DFT results

Formula  Symmetry  Functional  Remark  ΔE_mix vs. C2 GeSi₂O₆ and C2 GeHf₂O₆ [meV atom⁻¹]
GeHfO₆Si  P1  PW91  doubtful: it includes the strain energy of another functional's geometry  6.351